Simulation summary

Compound, Symmetry, Theory, Bulk modulus B_0 [GPa]
Mn₂Co₂Al₃ intermetallic, "I4/mmm, #139", DFT (r2SCAN), 121
β-Li3PO4, Pmn21, DFT (r2SCAN), 77
Cu2MnAl-type Ti₂MnAl, -, DFT (r2SCAN), 131
Al₅RuO₉ (aluminum ruthenium oxide), "P321, #150", DFT (r2SCAN), 256